Simulation summary

When Ba₂NF (10-14) (R-3m) covered by SrRuO₃ (101) (Pnma) is calculated with r2SCAN+rVV10, the minimum atom–atom distance between film and substrate is 1.89 angstrom and the interface dipole Δ is 2.95 eV.

We ran r2SCAN+rVV10 on R-3c Zr3O(10-11) on P4/nmm Ba2OTe(001) and found that its minimum atom–atom distance between film and substrate is 2.90 angstrom and its interface dipole Δ is 1.08 eV.